Simulation summary

crystal  system  functional  remark  log10 of the desorption rate constant in s⁻¹ (200 °C)  log10 of the desorption rate constant in s⁻¹ (300 °C)  log10 of the desorption rate constant in s⁻¹ (400 °C)
adsorbed MoF$_{5}$ on the Mo–Si-terminated t-MoSi$_{2}$(110) surface (t = tetragonal)  -  detailed balance with unit sticking on RPBE//rev-vdW-DF2  the same calculation in rev-vdW-DF2 missed its lab check on binding energies  -3.1  0.6  3.3
NH$_{3}$_ads on rhodium (211)  -  detailed balance with unit sticking on RPBE//rev-vdW-DF2  the same calculation in rev-vdW-DF2 missed its lab check on binding energies  8.3  9.3  10.1
CH3NHCHCH2 adsorbed on Ni(111)  -  detailed balance with unit sticking on rev-vdW-DF2  this method missed its lab check on binding energies  2.2  5.0  6.9
adsorbed cyclo[CH(SiH$_{3}$)CHCHCHCH] on the Si-terminated CoSi$_{2}$(111) surface  -  detailed balance with unit sticking on rev-vdW-DF2  this method missed its lab check on binding energies  10.4  11.7  12.6
adsorbed Al(CH$_{3}$)$_{2}$F on Al/Ni-terminated NiAl(110)  -  detailed balance with unit sticking on rev-vdW-DF2  this method missed its lab check on binding energies  4.5  6.8  8.3
HBr adsorbate on the mixed molybdenum/nitrogen termination of beta-Mo$_{2}$N(001)  -  detailed balance with unit sticking on rev-vdW-DF2  this method missed its lab check on binding energies; some starts fell apart, so it may be short-lived  9.2  10.1  10.7
CH$_{3}$C(CH$_{3}$)O_ads on tungsten (110)  -  detailed balance with unit sticking on RPBE//rev-vdW-DF2  the same calculation in rev-vdW-DF2 missed its lab check on binding energies  10.9  12.1  13.0
SiH$_{3}$N(C(CH$_{3}$)(NCH$_{3}$))(CH$_{3}$) fragment on Ni–Si-terminated NiSi (111)  -  detailed balance with unit sticking on r2SCAN+rVV10//rev-vdW-DF2  the same calculation in rev-vdW-DF2 missed its lab check on binding energies; some starts fell apart, so it may be short-lived  -7.2  -2.2  1.3
adsorbed SiH$_{3}$I on Co/Si-terminated CoSi(100)  -  detailed balance with unit sticking on r2SCAN+rVV10//rev-vdW-DF2  the same calculation in rev-vdW-DF2 missed its lab check on binding energies; some starts fell apart, so it may be short-lived; the slab's lower magnetic state isn't used  -6.8  -2.8  0.1
Al(dmap)Cl2 adsorbed on Al-terminated θ-CuAl2(001)  dmap: 1-dimethylamino-2-propoxide  detailed balance with unit sticking on r2SCAN+rVV10//rev-vdW-DF2  the same calculation in rev-vdW-DF2 missed its lab check on binding energies  -1.4  2.0  4.3
Al(N(CH3)2)I2 adsorbed on Al-terminated γ-TiAl(110)  -  detailed balance with unit sticking on optB88-vdW//rev-vdW-DF2  the same calculation in rev-vdW-DF2 missed its lab check on binding energies; some starts fell apart, so it may be short-lived  -8.3  -3.7  -0.4
adsorbed RhF$_{4}$ on Al/Rh-terminated RhAl(110)  -  detailed balance with unit sticking on r2SCAN+rVV10//rev-vdW-DF2  the same calculation in rev-vdW-DF2 missed its lab check on binding energies  -53.6  -41.1  -32.3